DFT results

- h-boron nitride (No. 194), C-Be pair (C_B–Be_B), at the measured lattice, charge -1, spin 1/2, about Cs symmetry, nucleus: Be with 3 N at 1.55 to 1.56 Å, part of the defect, 2.53 Å from the atom with the most spin: HSE06 smallest-magnitude principal ⁹Be hyperfine value -0.05 MHz, principal ⁹Be hyperfine coupling of middle magnitude 0.18 MHz, largest-magnitude principal ⁹Be hyperfine value -0.62 MHz